DFT results

[HSE06+D3(BJ)] I2 P1 Sb1 Zn2 (space group Pm) (remark: doubtful: it includes the strain energy of another functional's geometry): energy of mixing from ZnSbI and ZnPI in the Cmcm structure = 8.243 meV/atom